First-principles data

Task: estimate the HSE06 result for TlGaF6 (R-3).
Answer: computed VBM–CBM gap 5.02 eV